First-principles data

tetragonal (P42/nmc) HfO2 with Be on 6.25% of the cation sites and compensating vacancies on 3.12% of the O sites, stress-free, one quasi-random Hf30Be2O62 cell
functional: r²SCAN+rVV10
remark: this method missed its lab check; the tetragonal cell is distorted, and is tetragonal only on average
energy relative to the polar Pca21 phase: -17.2 meV per formula unit

antipolar Pbca phase of Hf0.5Zr0.5O2 with 6.25% of the cations replaced by Al, another 3.12% by Ge and 1.56% of the O atoms removed for charge compensation, stress-free, one quasi-random Zr15Hf14Al2GeO63 cell
functional: DFT-PBEsol
remark: not checked against measurements
energy relative to the polar Pca21 phase: 12.3 meV per formula unit

nonpolar orthorhombic Pbcn polymorph of HfO2 at cation fractions of 3.12% Al and 3.12% Ta, stress-free, one quasi-random Hf30AlTaO64 cell
functional: DFT-PBEsol
remark: not checked against measurements
energy relative to the polar Pca21 phase: 39.7 meV per formula unit

tetragonal (P42/nmc) HfO2 with La on 6.25% of the cation sites and W on 3.12% of the cation sites, stress-free, one quasi-random Hf29La2WO64 cell
functional: HSE06 on r²SCAN+rVV10 geometries
remark: the same calculation in r2SCAN+rVV10 missed its lab check; the tetragonal cell is distorted, and is tetragonal only on average
energy relative to the polar Pca21 phase: 32.5 meV per formula unit